Simulation summary

CrTe16Se7O56 [Cm] by HSE06+D3 => crystallographic density Dx 4.91 g/cm^3, formation energy ΔEcp relative to the most competing phases 48 meV/atom
Li2PtAl [F-43m] by r2SCAN => crystallographic density Dx 7.21 g/cm^3, formation energy ΔEcp relative to the most competing phases -17 meV/atom, atomisation energy per atom 3.83 eV atom⁻¹, DOS(EF) 0.33 per eV per atom